At the r²SCAN+D3(BJ) level, 1T-SnSe2 [P-3m1] (+4.5% uniaxial strain along [11-20]) shows a cell parameter a of 3.838 Å, a lattice parameter c of 6.123 Å, a volumetric mass density of 5.729 g/cm^3, an average distance from each atom to its closest neighbor of 2.683 Å, a smallest first-neighbour distance of tin of 2.683 Å and a longest center-to-vertex distance in the Sn coordination polyhedron of 2.755 Å. Experiment gives unstrained SnSe2 (P-3m1) a = 3.81, c = 6.14 Å (single crystal). Experiment gives unstrained SnSe2 (trigonal, P-3m1) a density of 6.01 g/cm³.